First-principles data

When CsLi3Br4 in Pm-3m is calculated with PBEsol (remark: doubtful: the cell and its end members may not have kept one structure), the mixing enthalpy with respect to Fm-3m LiBr and Fm-3m CsBr is 301.0 meV atom⁻¹.